Simulation summary

## amorphous In-Ga mixed oxide with a molar In-to-Ga ratio of 2:1, In atom (bonded to 6 O at 2.05 to 2.44 Å), defect-free, quenched sample 2
LAK on r2SCAN geometries results
remark: such values missed their lab check, which had only other elements; a learned potential made the glass
¹¹⁵In quadrupolar coupling constant C_Q: -215 MHz